{"compound": "Y4In5Ga2", "space_group": "P2/m, No. 10", "method": "r2SCAN", "states at the Fermi level per eV per atom of its element (Y 4d)": 0.79, "states at the Fermi level per eV per atom of its element (In 5s)": 0.043, "states at the Fermi level per eV per atom of its element (In 5p)": 0.30, "states at the Fermi level per eV per atom of its element (Ga 4s)": 0.023, "states at the Fermi level per eV per atom of its element (Ga 4p)": 0.25}